We ran DFT-r2SCAN on Ca₂Ag₆Al₁₁ intermetallic (R3̄m) and found that its E_form is -0.17 eV per atom.